{"formula": "α-cristobalite SiO2(101) with 4.9 single silanols per nm²", "case": "C atom (bonded to 3 H and C; 1.4 Å above the adsorbate-free surface's top heavy atom; one of 2 alike) of intact adsorbed InEt3, coverage 0.61 per nm²", "xc": "HSE06 ΔSCF on r²SCAN+rVV10 geometries", "remark": "not checked against measurements", "core-level C 1s binding-energy shift (relative to C bonded to 3 H and C in gaseous InEt3) [eV]": -0.90}